Crystal  System  Functional  Remark  Shortest Ru–Ru bond length [Å]  max. Ru-Ru bond distance [Å]  Ru–O bond length to the adsorbate [Å]
bare Ru(0001) surface  surface Ru atom (bonded to 9 Ru, and to O of the adsorbate; 0.1 Å above the adsorbate-free surface's top heavy atom) beside the adsorbed product of the step MoOCl4 → MoOCl3* + Cl*, adsorbed at an areal density of 0.99/nm²  r²SCAN+rVV10  the product may have lower forms  2.60  2.84  2.06